Computed values

MgSc₃N (C2/m, monoclinic) by r²SCAN => elastic stiffness constant C44 63.0 GPa, elastic stiffness constant C55 18.6 GPa, elastic stiffness constant C66 31.9 GPa, elastic stiffness constant C15 2.5 GPa, elastic stiffness constant C25 -17.4 GPa, elastic stiffness constant C35 11.5 GPa
MoRb₂O₂F₄ (Ama2, orthorhombic) by r²SCAN => effective hole mass along the crystallographic c axis 4.4 m_e
BaP₈ (P1̄, triclinic) by r²SCAN => Ba 5p orbital occupancy per atom 6.0, DOS-weighted average of E − E_VBM over occupied Ba 5p states -13.12 eV, P 3p orbital occupancy per atom 3.5, DOS-weighted average of E − E_VBM over occupied P 3p states -4.10 eV
Sn₉TiO₂₀ (C2/m, monoclinic) by r²SCAN shifted to the HSE06 gap => refractive index n (λ → ∞) 1.98, optical dielectric constant 3.93, optical constant n at 589 nm 2.03, long-wavelength birefringence 0.104, optical anisotropy Δn (589 nm) 0.105, V_d 29
bismuth tantalate (Cm, monoclinic) by r²SCAN => elastic stiffness constant C11 123 GPa, elastic stiffness constant C12 85.5 GPa, elastic stiffness constant C13 62.2 GPa, elastic stiffness constant C22 244 GPa, elastic stiffness constant C23 42.2 GPa, elastic stiffness constant C33 189 GPa
MoVTe₄ (Cm, monoclinic) by r²SCAN+rVV10 => average V Bader charge 1.05 e, average Mo Bader charge 0.57 e, average Te Bader charge -0.40 e
Au₉Ag₂Cu (P4/mmm, tetragonal) by r²SCAN => real relative permittivity (n² − k²) at 633 nm -11, ε_2 at 633 nm 2.7
SnTi₄GeC₂ (P6̄m2, hexagonal) by r²SCAN => E_f -0.8 eV per atom
In₄TaTi₅ (P4/mmm, tetragonal) by r²SCAN => calculated fundamental gap including spin–orbit effects 0.00 eV
BaAl4O7 (Pnma) by r²SCAN => energy above hull (E_hull) 17 meV atom⁻¹, cohesive energy per atom 6.33 eV per atom, volumetric mass density 3.63 g cm⁻³
Ir₅La₂P₂ (P4/mmm, tetragonal) by r²SCAN => average La Bader charge 1.59 e, average Ir Bader charge -0.58 e, average P Bader charge -0.15 e
VPdB (Cmcm) by r²SCAN => average V Bader charge 1.30 e, average Pd Bader charge -0.49 e, average B Bader charge -0.82 e
PaPb₂Li₃S₆ (C2/m, monoclinic) by r²SCAN shifted to the HSE06 gap => refractive index n (λ → ∞) 2.53, optical dielectric constant 6.38, optical constant n at 589 nm 2.69, long-wavelength birefringence 0.186, optical anisotropy Δn (589 nm) 0.233, direct absorption onset at α = 1 μm⁻¹ 3.04 eV
Ti₂GaS₄ (Fd3̄m, cubic) by r²SCAN => bare plasma frequency ω_pl 1.08 eV, √⟨v_F²⟩ 2.52 ×10⁵ m/s, resistivity–mean free path product (ρλ) 107 ×10⁻¹⁶ Ω m²
ZnCu₂Zr₃ (Cmmm, orthorhombic) by r²SCAN => minimum Zr–Cu interatomic distance 2.75 Å, minimum Zr–Zn interatomic distance 2.85 Å
C₂₄H₁₉NO₅S (P1, triclinic) by r²SCAN+rVV10 => bulk elastic modulus 13 GPa